Calculated properties

compound; symmetry; case; theory; remark; result
polar orthorhombic (Pca21) ZrO2 with Nd on 6.25% of the cation sites and compensating vacancies on 1.56% of the O sites; -; (111) film at +2% biaxial strain, one quasi-random Zr30Nd2O63 cell, uniform polarization reversal through the tetragonal structure; DFT-PBEsol; "the same calculation in r2SCAN+rVV10 missed its lab check; probably an upper bound; the tetragonal structure is distorted; real films switch at far lower fields"; "intrinsic E_c from the steepest slope of the path (forward) 12.1 MV/cm; E_c,int from the path's maximum slope, backward direction 4.1 MV/cm"
4H-silicon carbide; P63mc; Re incorporated on the Si sublattice, 4H polytype, charge 0, spin 1/2, on the hexagonal site of Si, about Cs symmetry, nucleus: C with 3 Si at 1.86 to 1.87 Å and 1 Re at 2.01 Å, 2.01 Å from the atom with the most spin; DD-PBE0 on HSE06 geometries; a mean over unlike nuclei or directions; "A_iso(¹³C) -10.8 MHz; dipolar ¹³C hyperfine coupling constant T (A∥ = a_iso + 2T) 2.90 MHz; ∫(ρ↑ − ρ↓) dV over the atom's Voronoi cell 0.035 electrons"
interstitial O near the Al2SiO5/GaN(0001) interface; -; 0.4 Å into the amorphous Al2SiO5 from interface 2, the N face, (000-1), of GaN against Al2SiO5, bonded to 1 H + 1 N at charge 0, bonded to 2 Al at charge -2, Fermi level at the VBM of GaN, against O2 molecules; HISS; "one site in one model; includes a wider rearrangement of the stack; not checked against measurements"; ΔE_f, charge state -2 2.10 eV
α-cristobalite SiO2(101) with 4.9 single silanols per nm²; -; "reaction O-Sn(iPr)(NMe2)2* + NH3 → O-Sn(iPr)(NH2)(NMe2)* + HNMe2 (co-reactant's ligand exchange; following O-H* + Sn(iPr)(NMe2)3 → O-Sn(iPr)(NMe2)2* + HNMe2; the grafted Sn is bonded to one O of the surface), 1.63 nm² cell"; HSE06-D3(BJ)//r2SCAN+rVV10 with a CCSD(T) cluster correction; not checked against measurements; "pre-reaction adsorption energy (negative = energetically favorable) -0.67 eV; E_rxn (non-interacting reactants to non-interacting products) 0.21 eV; reaction energy from isolated reactants to adsorbed products (before desorption) -0.28 eV; gaseous product desorption energy 0.50 eV"
hafnon (hafnium silicate); -; Fe incorporated on the Hf sublattice, charge +1, spin 7/2, about C1 symmetry, nucleus: O with 1 Si at 1.66 Å and 1 Hf at 2.13 Å, 2.82 Å from the atom with the most spin; DFT-HSE06; -; "¹⁷O HFC principal value A_ii (lowest in magnitude) 8.80 MHz; ¹⁷O principal hyperfine coupling constant (middle by magnitude) 9.33 MHz; largest-magnitude principal value of the ¹⁷O hyperfine tensor -39.3 MHz; A_iso^core(¹⁷O) 13.4 MHz"
the reaction Rh(CH2CHCH2)(CO)2* + O* → Rh(CH2CHCH)(CO)2* + OH* on Rh(100); -; -; optB88-vdW//rev-vdW-DF2; the same calculation in rev-vdW-DF2 missed its lab check; energy barrier measured from the isolated adsorbed reactants 0.90 eV
vitreous ZnSnO3; -; reaction Sn-O + H2O → Sn-OH + H-O of one molecule with one Sn-O bond, at one 2.13 Å bond picked as typical, with the attacked Sn bonded to 6 O, and the leaving O to 1 Zn and 2 Sn at angles of 102° and 134° to the bond; rev-vdW-DF2 on r2SCAN+rVV10 geometries; "the same calculation in r2SCAN+rVV10 missed its lab check on reaction energies; a learned potential made the glass; other bonds change too; the search is unsure in glasses with a metal; the molecule falls apart with no barrier; the attacked bond doesn't fully break"; net reaction energy E_rxn (reference: molecule in vacuum and empty glass matrix, negative values favorable) 1.50 eV
amorphous In-Ga-Zn oxide (In:Ga:Zn = 2:1:3); -; "Zn atom (bonded to 4 O; 3.13 Å from the defect) at an O vacancy holding two H (charge +2; as one H on metal and a hydroxyl; the missing O was bonded to 1 Ga and 3 Zn; nearest metals Zn at 1.9 Å, Zn at 2.0 Å, Zn at 2.3 Å, Ga at 3.1 Å and Zn at 3.4 Å)"; HSE06 on r2SCAN geometries; "such values missed their lab check; a learned potential made the glass"; electric quadrupole interaction constant C_Q(⁶⁷Zn) 15.9 MHz
the aqueous oxidation of the In-N bond of InCl2(H2O)-NH2 (a cluster model of InN) by Br2; -; 3 further explicit waters, etchant at 1 mol/L, multistep oxidation; ωB97M-V/SMD//B3LYP-D4; "this method missed its lab check; rough, as its top isn't a saddle; the metal has fewer neighbors than in many solids, so may react far more easily than its film; the metal may hold too few waters; ωB97M-V's barriers on metals are below measured ones"; "gas-phase electronic term ΔE‡_gas of the Gibbs energy of activation at 25 °C -79.9 kJ mol⁻¹; continuum solvation correction ΔΔG_solv to the free-energy barrier at 25 °C 86.9 kJ mol⁻¹; ΔZPVE term in ΔG‡ (25 °C) 3.2 kJ mol⁻¹; thermal enthalpy term ΔH‡_therm of the Gibbs energy of activation at 25 °C -2.2 kJ mol⁻¹; activation entropy term −TΔS‡ at 25 °C 61.8 kJ mol⁻¹"
bare (110) face of InP; -; "reaction Al(CH3)3(g) → Al(CH3)2* + CH3* (dissociative adsorption; Al(CH3)2 goes to the P atom and CH3 to the In atom) at two top atoms that face each other across a trough (bare In and bare P), 1.47 nm² cell"; r2SCAN+rVV10; not checked against measurements; pre-reaction adsorption energy (negative = energetically favorable) -1.45 eV
periclase (magnesium oxide); -; Au incorporated on the Mg sublattice, charge 0, spin 1/2, about D4h symmetry, nucleus: O with 5 Mg at 1.93 to 2.10 Å and 1 Au at 2.36 Å, 2.36 Å from the atom with the most spin, mean of 2 alike; DFT-HSE06; -; "¹⁷O HFC principal value A_ii (lowest in magnitude) 9.25 MHz; ¹⁷O principal hyperfine coupling constant (middle by magnitude) 9.25 MHz; largest-magnitude principal value of the ¹⁷O hyperfine tensor 12.9 MHz; A_iso^core(¹⁷O) -1.55 MHz"
a-InGaZnO (In:Ga:Zn = 3:2:1); -; "O atom (bonded to 2 In and 2 Ga; 3.11 Å from the defect) at an O vacancy holding one H (charge -1; as H on metal; the missing O was bonded to 1 In, 1 Ga and 1 Zn; nearest metals Zn at 1.9 Å, Ga at 1.9 Å, In at 2.2 Å, Ga at 3.2 Å and In at 3.7 Å)"; DFT-r2SCAN; "such values missed their lab check; a learned potential made the glass; metals trap two of the electrons, and in HSE06 such forms are almost never as stable as charge +1"; "¹⁷O NMR quadrupolar coupling parameter C_Q 2.11 MHz; quadrupole asymmetry parameter η 0.28"
regular Si-Si bond near the interface of SiO2 on Si(001) after nitridation of the SiO2, with 2 Cl atoms added; -; 1.2 Å into the Si from interface 1; DFT-r2SCAN; "one site in one model; a metastable level in HSE06; the passivant doesn't stay bonded at the defect; the same calculation in HSE06 missed its lab check"; thermodynamic transition level ε(-1/-2) relative to the Si valence band maximum 0.42 eV
sphalerite zinc telluride; -; H interstitial, charge -1, C2v symmetry, local vibrational mode: the 2nd highest of 4; DFT-r2SCAN; -; "Δω_harm (H→D at the defect) -324.2 1/cm; ratio of harmonic wavenumbers before and after replacing the H atom in the defect with deuterium 1.406"
elementary step CH3C(CH)NC(CH2)NC(CH2)CH2* → CH3C(C)NC(CH2)NC(CH2)CH2* + H* on the Al/Cu-terminated η2-CuAl(001) surface, with cell axes ordered b < c < a; -; -; harmonic transition-state theory on rev-vdW-DF2; this method missed its lab check on barriers; "log10 of the forward rate coefficient in s⁻¹ at 200 °C -0.4; log10 of the forward rate coefficient in s⁻¹ at 300 °C 1.9; log10 of the forward rate coefficient in s⁻¹ at 400 °C 3.6; log10 of the reverse rate coefficient in s⁻¹ per surface site at 300 °C, for unit coverages of the reacting species 5.2"
amorphous La2Si2O7; -; reaction La-O + NH3 → La-NH2 + H-O of one molecule with one La-O bond, at one 2.16 Å bond picked for a low transition state and for a low product, with the attacked La bonded to 6 O, and the leaving O to 3 La at angles of 127° and 138° to the bond; r2SCAN on r2SCAN+rVV10 geometries; "the same calculation in r2SCAN+rVV10 missed its lab check on reaction energies; a learned potential made the glass; other bonds change too; the search is unsure in glasses with a metal; the attacked bond doesn't fully break"; net reaction energy E_rxn (reference: molecule in vacuum and empty glass matrix, negative values favorable) -0.06 eV
diffusion of the pair of substitutional Co and a vacancy on Si sites along the (114)[1-10] symmetric tilt grain boundary in C11b MoSi2; -; -; DFT-PBEsol; "not checked against measurements; may be too low, as the bulk's cell is small"; migration barrier in the easiest direction minus the bulk's, plus the segregation energy -4.05 eV
diffusion of the pair of substitutional S and a vacancy on Si sites along the (011) twin boundary in C54 TiSi2; -; with a the shortest axis and c the longest; DFT-r2SCAN; not checked against measurements; "migration energy along [100] 1.64 eV; migration energy along [01-1] 1.64 eV; lowest-direction migration energy relative to bulk 0.74 eV; migration barrier in the easiest direction minus the bulk's, plus the segregation energy 0.13 eV"
gas-phase dissociation TiCl3(hfac) → TiCl3 + hfac; -; hfac: hexafluoroacetylacetonato; PBE0-D3(BJ)//ωB97X-D3(BJ); not checked against measurements; ΔE_diss(0 K) 3.69 eV
wurtzite aluminum nitride; P63mc; Zr incorporated on the Al sublattice neighboring Mg incorporated on the Al sublattice, charge 0; DFT-r2SCAN; -; "Bader atomic charge at a single N site (distance to defect centre: 3.5 Å) -2.22 e; Bader atomic charge at a single Al site (distance to defect centre: 3.7 Å) 2.40 e; 2-atom average of the Al net atomic charge (Bader) at 4.1 Å from the defect center 2.40 e; Bader atomic charge at a single N site (distance to defect centre: 4.3 Å) -2.40 e; 2-atom average of the Al net atomic charge (Bader) at 4.3 Å from the defect center 2.40 e"
TiSi; Pnma; free-standing 1.75 nm thick (001) film, 28 atomic layers, both faces Si/Ti-terminated and cut 1.13 Å above the next Si/Ti layer, 300 K, current along [010]; RPBE on rescaled r2SCAN geometries; not checked against measurements; "ballistic conductance per unit width for a Fermi level shift of -0.2 eV 8.60 G₀/nm; ballistic conductance per unit width for a Fermi level shift of -0.1 eV 7.51 G₀/nm; ballistic conductance per unit width for a Fermi level shift of +0.1 eV 5.89 G₀/nm; ballistic conductance per unit width for a Fermi level shift of +0.2 eV 6.15 G₀/nm"
gaseous CoCp(NMe3); -; name: (cyclopentadienyl)(trimethylamine)cobalt; binary-encounter-Bethe (BEB) theory on Hartree-Fock orbitals with an ωB97M-V threshold; not checked against measurements; "Maxwell-averaged electron ionisation rate coefficient ⟨σv⟩ at T_e = 2 eV 1.7e-15 m³/s; Maxwell-averaged electron ionisation rate coefficient ⟨σv⟩ at T_e = 3 eV 8.1e-15 m³/s; Maxwell-averaged electron ionisation rate coefficient ⟨σv⟩ at T_e = 5 eV 3.8e-14 m³/s; Maxwell-averaged electron ionisation rate coefficient ⟨σv⟩ at T_e = 10 eV 1.7e-13 m³/s"
an adlayer of CH3O on Ir(100); -; 1.19 nm² cell; RPBE//rev-vdW-DF2; -; "integral formation energy per adsorbate at 0.8 nm⁻² coverage, vs. CH4(g), H2O(g) and H2(g) 1.40 eV; integral formation energy per adsorbate at 2.5 nm⁻² coverage, vs. CH4(g), H2O(g) and H2(g) 1.43 eV; integral formation energy per adsorbate at 4.2 nm⁻² coverage, vs. CH4(g), H2O(g) and H2(g) 1.50 eV; integral formation energy per adsorbate at 5.0 nm⁻² coverage, vs. CH4(g), H2O(g) and H2(g) 1.53 eV; integral formation energy per adsorbate at 6.7 nm⁻² coverage, vs. CH4(g), H2O(g) and H2(g) 1.61 eV; integral formation energy per adsorbate at 7.6 nm⁻² coverage, vs. CH4(g), H2O(g) and H2(g) 1.77 eV"
hexagonal La2O3; P-3m1; Si on La's site next to Si on La's site, charge 0, C1 but nearly Cs symmetry, atom: the defect's Si with the shorter distance to its nearest O, with 4 O as neighbours; DFT-r2SCAN; -; "largest principal self-force constant with all other atoms frozen 43.4 eV/Å²; middle eigenvalue of the on-site force-constant matrix with all other atoms held fixed 39.9 eV/Å²; minimum principal value of the onsite force-constant tensor Φ_ii (all other atoms clamped) 35.6 eV/Å²"